DFT results

Task: estimate the r²SCAN+rVV10 result for the (310) face of ordered GeTe<sub>0.25</sub>Se<sub>0.75</sub> in Pmn2<sub>1</sub>, orthorhombic.
Answer: γ<sub>surf</sub> 0.34 J m⁻²

Task: estimate the r²SCAN+rVV10 result for the (40-1) face of S<sub>2</sub>Sb<sub>3</sub>Te<sub>2</sub> in C2/m, monoclinic.
Answer: γ<sub>surf</sub> 0.23 J m⁻²

Task: estimate the r²SCAN+rVV10 result for the (010) face of ordered GeSe<sub>0.875</sub>S<sub>0.125</sub> in Cc, monoclinic.
Answer: γ<sub>surf</sub> 0.44 J m⁻²

Task: estimate the r2SCAN meta-GGA result for Al<sub>6</sub>B<sub>32</sub>BaGe<sub>2</sub>W<sub>28</sub> in Cmmm, orthorhombic.
Answer: net magnetization 0.00 μB per atom

Task: estimate the r2SCAN meta-GGA result for Hf<sub>5</sub>O<sub>9</sub>S in P2<sub>1</sub>/c, monoclinic.
Answer: weighted surface energy γ̄ (Wulff shape) 0.95 J m⁻², surface area fraction of the dominant form on the equilibrium crystal shape 57 %, flatness of the equilibrium crystal shape 2.87, equilibrium crystal shape (ECS) elongation 1.16, Wulff shape sphericity Ψ 0.74 and E<sub>f</sub> of a 5 nm nanoparticle -3.456 eV atom⁻¹

Q: What does r2SCAN meta-GGA give for the (101) face of dicobalt boride in I4/mcm, tetragonal?
A: The work function φ is 4.41 eV.

Task: estimate the HSE06 hybrid DFT result for Cs6RbSiAs7S15 in P1.
Answer: calculated energy band gap 2.71 eV

Q: What does r2SCAN meta-GGA give for N<sub>3</sub>O<sub>2</sub>Sc<sub>5</sub> in C2/m, monoclinic?
A: The bulk modulus K is 204 GPa.